{"compound": "ZnCd3STe3", "space_group": "No. 160", "method": "hybrid DFT (HSE06)", "lattice parameter a [Å]": 4.442, "unit-cell parameter c [Å]": 43.73}
{"compound": "AlCrTiC", "space_group": "No. 187", "method": "MACE-MPA-0 (machine-learned potential)", "elastic modulus C44 [GPa]": 114.9, "polycrystalline Poisson's ratio ν (Hill average)": 0.228, "v_L (polycrystal) [km/s]": 8.000, "transverse elastic wave velocity in the polycrystal [km/s]": 4.746, "Debye temperature derived from elastic moduli [K]": 675.9}
{"compound": "CdRb2F2Cl2", "space_group": "No. 139", "system": "(100) facet, d_slab = 11.4 Å", "method": "PET-MAD-S 1.6 (machine-learned potential)", "surface energy per unit area [J/m2]": 0.34}
{"compound": "infinite-layer CuBaO2", "method": "HSE12s", "D(E) averaged from about 0.4 eV below to about 0.4 eV above E_F [states/eV per atom]": 0.151}